Computed values

HSE06 gives tetragonal SnSrK2Te4 in I-42m (-1.5% uniaxial strain along [100]) a calculated smallest direct gap of 1.698 eV.